Simulation summary

MgLa₂HfO₆ (magnesium lanthanum hafnium oxide) (#12) / r2SCAN+D3(BJ)-ATM / ΔH_f: -3.7 eV atom⁻¹
Hg₂CdSeTe₂ (#119) / PBEsol+SOC / ΔH_f: -0.2 eV atom⁻¹
Nb₃B₄ (niobium boride) (#71) / r2SCAN+D3(BJ)-ATM / ΔH_f: -0.9 eV atom⁻¹
NaRuO₃ (sodium ruthenium oxide) (#11) / DFT (r2SCAN) / ΔH_f: -1.3 eV atom⁻¹
ordered SrMgPdSn₀.₅Ge₁.₅ (#5) / DFT-PBEsol / ΔH_f: -0.6 eV atom⁻¹
AgRh₂Si (silver rhodium silicide) (#123) / DFT-PBEsol / ΔH_f: -0.5 eV atom⁻¹
Y-Sc-Ag compound YScAg₄ (#12) / DFT (LDA) / ΔH_f: -0.4 eV atom⁻¹
ordered Ti₂Mo₀.₅W₀.₅C₂ (#6) / SevenNet-l3i5 (machine-learned potential) / ΔH_f: -0.6 eV atom⁻¹
ordered W₀.₅Mo₀.₅Pt (#25) / r2SCAN+SOC (remark: doubtful: it includes the strain energy of another functional's geometry) / ΔH_f: -0.3 eV atom⁻¹
La3FeSn (P4mm) / DFT-PBEsol / ΔH_f: -0.4 eV atom⁻¹
Hf2Ti3ZrN6 (P-3m1) / DFT (LDA) (remark: doubtful: it includes the strain energy of another functional's geometry) / ΔH_f: -2.1 eV atom⁻¹
Pb₄CdTe₅ (lead cadmium telluride) (#87) / BEEF-vdW / ΔH_f: -0.4 eV atom⁻¹